First-principles data

Compound & Symmetry & System & Theory & Remark & Result \\
\hline
CaNb$_2$Ru$_3$ & P4/mmm, no. 123 & Mo substitutional on Nb (MoNb), 1 in every 8 substituted & OFR2 & doubtful: it includes the strain energy of another functional's geometry & substitution energy 1.3 eV \\
YZrAs & P4/nmm & P substituting for As, 1 in 8 & HSE & - & density of states within about 0.4 eV of the Fermi level 0.610 states/eV per atom \\
Ge$_3$Se$_2$Te & P2$_1$/m, no. 11 & (010) face, slab thickness = 4.0 Å & HISS & - & calculated band gap 2.1 eV \\
Hf$_2$Zr$_2$CN & Cmmm, no. 65 & (100) face, slab thickness = 7.5 Å & PET-OMat-S (machine-learned potential) & - & surface energy 1.7 J/m² \\
Nb$_2$WS$_4$Se$_2$ & Cm, no. 8 & nanosheet, 2-layer slab & LDA & - & density of states within about 0.2 eV of the Fermi level 0.661 states/eV per atom \\
Pd$_3$Au$_4$Cu & C2/m, no. 12 & (010) face, slab thickness = 8.0 Å & GGA-PBEsol & - & density of states within about 0.2 eV of the Fermi level 0.599 states/eV per atom \\
CaZn4Ge3 & P4/mmm & - & r²SCAN & - & lattice constant a 4.316 Å; lattice constant c 7.992 Å \\
SrTcO$_3$ & - & (110) slab, thickness: approx. 10 Å, indexing: ordered cell, substitution: Se for outermost O & WC & - & ionization energy 4.1 eV \\
Cs2BiF6 & Fm-3m & (111) surface, 16.1 Å film & r2SCAN+SOC & doubtful: it includes the strain energy of another functional's geometry & surface energy 0.1 J/m² \\
MgSn2 & C2/m & - & v2-sregTM & - & density of states within about 0.2 eV of the Fermi level 0.440 states/eV per atom \\
LaIrZn11 & P-1 & neutral O interstitial, 26-atom cell & HSE & - & density of states within about 0.4 eV of the Fermi level 0.286 states/eV per atom \\
Ba$_3$ScNb$_2$O$_9$ & P$\bar{3}$m1, no. 164 & neutral vacancy on the Ba sublattice (VBa) (site 1 of 2), cell size N$_{atoms}$ = 30 & GGA-PBEsol & - & mean outward shift of the defect site's first shell of neighbours 0.039 Å; largest shift of a host atom 0.164 Å \\
HP2-SiS$_2$ & P2$_1$/c, no. 14 & Ni substitutional on Si (NiSi) (site 3 of 3), 1 in every 12 substituted & HSE & - & lattice constant a 7.564 Å; lattice constant b 7.750 Å; lattice constant c 14.95 Å; mean distance from the doped site to its 4 nearest neighbours 2.138 Å; change in volume per atom 2.246 % \\
Hf$_2$CuIn & I4/mmm, no. 139 & (100) face, slab thickness = 11.0 Å & HSE & doubtful: it includes the strain energy of another functional's geometry & surface energy 1.7 J/m² \\
TaFeTe$_2$ & P3m1, no. 156 & - & HSEsol & - & magnetic moment 0.2 μB per atom \\
K$_2$TiBr$_4$I$_2$ & C2/m, no. 12 & - & GGA-PBEsol & - & bulk modulus 11 GPa \\
Zr$_2$PtNiGe$_4$ & Pm, no. 6 & - & HSEsol & - & density of states within about 0.4 eV of the Fermi level 0.333 states/eV per atom \\
VPd2Au2 & I4/mmm & (110) surface, 3.9 Å film & optB88-vdW & doubtful: it includes the strain energy of another functional's geometry & surface energy 1.6 J/m² \\
V$_3$Ni & Pm$\bar{3}$n, no. 223 & Bi substitutional on vanadium ($\mathrm{Bi_{V}}$), 1 in every 24 substituted & LDA & doubtful: it includes the strain energy of another functional's geometry & substitution energy 1.9 eV \\
CeTeCl & P4/nmm, no. 129 & (100) face, slab thickness = 4.4 Å & r²SCAN & - & electron affinity 4.4 eV \\
La$_3$Zn$_2$ & I4/mmm, no. 139 & (101) face, slab thickness = 11.0 Å & CHGNet 0.3.0 (machine-learned potential) & - & surface energy 0.6 J/m² \\
ordered W$_{0.5}$Mo$_{0.5}$Ge & P$\bar{6}$m2, no. 187 & (11$\bar{2}$0) face, slab thickness = 6.3 Å & GGA-PBEsol & - & surface energy 2.4 J/m² \\
NbAsO$_5$ & P4/n, no. 85 & Ge substitutional on Nb (GeNb), 1 in every 8 substituted & HSE & doubtful & calculated widest gap near the Fermi level 2.887 eV \\
PdCd$_3$ & P6$_3$/mmc, no. 194 & - & PET-OMat-S (machine-learned potential) & - & volume 21 Å³ per atom \\
Ca$_2$Pd$_6$Sn & P$\bar{3}$m1, no. 164 & (0001) face, slab thickness = 6.0 Å & HSE & - & calculated band gap 0.0 eV \\
ordered Sc$_{0.2}$Al$_{0.8}$N & I$\bar{4}$m2, no. 119 & neutral vacancy on the Sc sublattice (VSc), 50-site supercell, all Δμ = 0 relative to the elemental phases & GGA-PBEsol & - & formation energy 8.9 eV \\
Be$_2$H$_3$BO$_5$ & P1, no. 1 & neutral vacancy on the Be sublattice (VBe) (site 1 of 2), 33-site supercell, all Δμ = 0 relative to the elemental phases & r2SCAN+D3(BJ) & - & formation energy 10.3 eV \\
TaWSSe$_3$ & P3m1, no. 156 & - & optB88-vdW & - & density of states within about 0.4 eV of the Fermi level 0.364 states/eV per atom \\
KAuH$_3$ & I4/mmm, no. 139 & Sr substitutional on K (SrK), 1 in every 8 substituted & GGA-PBEsol & doubtful & net spin moment of the cell 0.282 μB; largest spin moment on one atom 0.012 μB \\
WMoS3Se & C2/m & sheet, 1 layer & HSE06+D3(BJ) & doubtful & electron affinity 3.7 eV \\
GdMnSi & P4/nmm, no. 129 & neutral vacancy on the Si sublattice (VSi), cell size N$_{atoms}$ = 24 & GGA-PBEsol & - & mean outward shift of the defect site's first shell of neighbours -0.028 Å; largest shift of a host atom 0.070 Å \\
Zr$_4$O & Pm$\bar{3}$m, no. 221 & C substitutional on O (CO), 1 in every 7 substituted & MACE-MPA-0 (machine-learned potential) & - & substitution energy 4.6 eV \\